Simulation summary

formula  symmetry  case  method  electron affinity [eV]
Fr2 S2 Te1(110) surface  Cmc2_1  thickness t = 19.2 Å  r2SCAN  1.98
S1 Se2 Te2 Zn5(010) surface  Cm  thickness t = 4.1 Å  PBEsol  3.14
In1 Nb1 O3  -  nanosheet  r2SCAN+rVV10  3.27
Al1 As1 Ga1 N1(110) surface  P222_1  thickness t = 3.6 Å  r2SCAN  3.14
Al2 Ga3 N1 P4  -  slab model of the (010) surface, thickness t ≈ 8 Å (ordered-cell indices)  HSEsol  3.92
Bi4 Sb2 Se1 Te8  -  nanosheet  r2SCAN  4.41
BaCuSF (barium copper sulfur fluoride)  -  slab model of the (100) surface, approximately 8 Å thick, with H on the outermost F sites  HSE06  1.59
tetragonal silver cadmium iodide(101) surface  I-42m  thickness t = 11.3 Å  TASK  2.80